Computed values

CaPdSb in P63/mmc was studied in PBEsol, where its calculated band gap Eg equals 0.00 eV.